Computed values

formula, system, functional, remark, result
"slab model of the antipolar orthorhombic Pbca ZrO₂ (210) surface (free-standing, 8 cation layers)", "hkl in the 10.1 × 5.3 × 5.1 Å cell setting, 6 H₂O/74 Å² adsorbed on each face", LDA on r2SCAN+rVV10 geometries, not checked against measurements, ΔE vs. bulk m-phase (P21/c) and free H₂O at 0 K -171.8 meV per cation; energy of the parent bulk crystal relative to the bulk monoclinic (P21/c) phase 26.4 meV per cation
amorphous In-Ga oxide (In:Ga = 1:2), "In atom (bonded to 6 O; to 5 O without the defect; 3.41 Å from the defect) at an O vacancy (charge 0; the missing O was bonded to 3 Ga; nearest metals Ga at 1.5 Å, Ga at 1.6 Å, Ga at 2.6 Å, In at 3.1 Å and Ga at 3.4 Å)", r²SCAN, not checked against measurements; a learned potential made the glass; with the core hole its sign may differ, initial-state ΔBE(In 1s) vs. the In mean in the defect-free film -0.58 eV; initial-state ΔBE(In 1s) vs. the same atom without the defect -0.26 eV